Computed values

Task: estimate the HISS result for the Li_Zn-v_In complex in indium gallium zinc oxide (InGaZnO4) (space group P2/m) (ordered cation arrangement, at the In site with 6 O nearest neighbours, mean distance 2.19 Å, net magnetization 2 μB in charge state 0 and 1 μB in charge state -1) (remark: the same atoms are lower as another defect; such barriers missed their lab check, and real ones can be far lower).
Answer: classical barrier for electron capture at charge state 0 (configuration-coordinate diagram) 0.20 eV, Marcus-theory energy barrier to electron capture, initial charge 0 0.23 eV and Marcus hole-capture barrier, q = -1 0.02 eV